Crystal	Space group	Case	Method	Remark	Result
ZrW₃Si₂	Fmm2	fixed ZrTa₃Si₂ cell	PBEsol	-	DOS near EF (about ±0.2 eV) 0.831 states/eV per atom
LaPdP	P6₃/mmc	-	PBEsol	-	DOS near EF (about ±0.2 eV) 0.325 states/eV per atom; Hill-averaged shear modulus GH 48.59 GPa; aggregate Young's modulus Y (VRH) 127.7 GPa; elastic stiffness coefficient c11 208.9 GPa; elastic stiffness coefficient c12 97.95 GPa; elastic stiffness coefficient c13 76.20 GPa
PdAu	R3̄m	-	WC	-	DOS near EF (about ±0.2 eV) 0.728 states/eV per atom; average Fermi velocity 4.725 10⁵ m/s
Ru₅Ir	Cmmm	fixed Fe₅Ir cell	N12	-	DOS near EF (about ±0.2 eV) 1.442 states/eV per atom
MgCo₄Ga₃	R3̄m	-	OFR2	-	DOS near EF (about ±0.2 eV) 0.320 states/eV per atom
Ti2Sn	P63/mmc	+2.4% shear strain between [1-100] and [0001]	PBEsol	doubtful: the average over energy may be far from the value at the Fermi level itself, and can even change the other way	DOS near EF (about ±0.2 eV) 0.610 states/eV per atom
CoCu7	P2/m	-	BEEF-vdW	-	DOS near EF (about ±0.2 eV) 0.503 states/eV per atom; spin polarization near the Fermi level -39.71 %; largest on-site spin moment 1.355 μ_B
Mo₃Rh	Pm3̄n	under biaxial strain of +1.5% in the (110) plane, other dimensions fixed	r2SCAN	-	DOS near EF (about ±0.2 eV) 1.284 states/eV per atom; E_strained − E_unstrained 12.29 meV atom⁻¹; direction-averaged in-plane stress σip (positive for tension) 8.623 GPa
In₃CuAl₃Ge₂	P6̄2m	-	HSE06	-	DOS near EF (about ±0.2 eV) 0.385 states/eV per atom
Ti₃Nb₃Au₂	R32	-	PBEsol	-	DOS near EF (about ±0.2 eV) 0.658 states/eV per atom
Hf₃Pd₂Al₃	P6̄2m	uniaxial [11̄00] strain of -3%, laterally clamped	r2SCAN-L	-	DOS near EF (about ±0.2 eV) 0.542 states/eV per atom; E_strained − E_unstrained 10.98 meV atom⁻¹; uniaxial normal stress (compression negative) -6.132 GPa
Hf4C2GeZn	P-6m2	-	r2SCAN+SOC	-	DOS near EF (about ±0.2 eV) 0.377 states/eV per atom
FeTi₂Si₂	Immm	-	r2SCAN	-	DOS near EF (about ±0.2 eV) 0.685 states/eV per atom
TiTa2S2Se4	P3m1	-	rev-vdW-DF2	-	DOS near EF (about ±0.2 eV) 0.763 states/eV per atom
Ti₂Ru₂Co₂ZnAl	P4̄m2	-	PBEsol+SOC	-	DOS near EF (about ±0.2 eV) 0.747 states/eV per atom
ordered Mg₀.₂₅Zn₀.₇₅Pd	P4/mmm	-	optB86b-vdW	-	DOS near EF (about ±0.2 eV) 0.222 states/eV per atom
ordered Zr₀.₅Ti₀.₅Se₂	P2/m	-1% (001) biaxial strain	HSE06+D3(BJ)	-	DOS near EF (about ±0.2 eV) 0.059 states/eV per atom; E_strained − E_unstrained 1.530 meV atom⁻¹; direction-averaged in-plane stress σip (positive for tension) -1.095 GPa
MgTaPt₂	Fm3̄m	-	vdW-DF3-opt2	-	DOS near EF (about ±0.2 eV) 0.716 states/eV per atom; average Fermi velocity 4.782 10⁵ m/s
ZrN	P6̄2m	-	MS0	-	DOS near EF (about ±0.2 eV) 0.654 states/eV per atom
Sc₄Pt₂PdNi	R3̄m	pressure: 4 GPa	SOGGA11	-	DOS near EF (about ±0.2 eV) 0.630 states/eV per atom
MgVCo₄Ga₂	P4/mmm	-	MS0	doubtful	DOS near EF (about ±0.2 eV) 0.651 states/eV per atom; spin polarization near the Fermi level 20.09 %; largest on-site spin moment 0.698 μ_B
ZrTi₃Co₂Si₂	Pm	fixed ZrTi₃Co₂Ge₂ cell	PBEsol	-	DOS near EF (about ±0.2 eV) 1.004 states/eV per atom
Ru2Al3	I4/mmm	-	OFR2	-	DOS near EF (about ±0.2 eV) 0.254 states/eV per atom
MgCo₂B₂	I4/mmm	-	r2SCAN	-	DOS near EF (about ±0.2 eV) 0.234 states/eV per atom; Hill-averaged shear modulus GH 117.4 GPa; aggregate Young's modulus Y (VRH) 292.8 GPa; elastic stiffness coefficient c11 321.2 GPa; elastic stiffness coefficient c12 155.0 GPa; elastic stiffness coefficient c13 117.3 GPa
Rb₂WBr₆	Fm3̄m	fixed Rb₂UBr₆ cell	PBEsol	-	DOS near EF (about ±0.2 eV) 1.325 states/eV per atom
AuBr₃	R3̄m	-	WC	-	DOS near EF (about ±0.2 eV) 0.467 states/eV per atom; average Fermi velocity 2.384 10⁵ m/s
Hf₃NbC₃N	Amm2	fixed Hf₃ZrC₃N cell	PBEsol	-	DOS near EF (about ±0.2 eV) 0.279 states/eV per atom
CuAl₈	I4/mmm	+2% (001) biaxial strain	HSEsol	-	DOS near EF (about ±0.2 eV) 0.295 states/eV per atom; direction-averaged in-plane stress σip (positive for tension) 3.256 GPa
ScNbMnFe	P4₂/mmc	-	r2SCAN	-	DOS near EF (about ±0.2 eV) 0.840 states/eV per atom; spin polarization near the Fermi level -22.95 %; largest on-site spin moment 3.067 μ_B
ordered BaGa₀.₅Al₀.₅	R3m	-	r2SCAN	doubtful	DOS near EF (about ±0.2 eV) 0.463 states/eV per atom; average Fermi velocity 2.583 10⁵ m/s
PtPdSi2	P21/m	-	AM05	-	DOS near EF (about ±0.2 eV) 0.244 states/eV per atom
BaCaSnBiO₆	F4̄3m	fixed BaSrSnBiO₆ cell	r2SCAN	-	DOS near EF (about ±0.2 eV) 0.108 states/eV per atom